[DFT-r2SCAN] cubic lanthanum aluminate (remark: doubtful): hole effective mass mh* harmonically averaged over directions = 0.908 m₀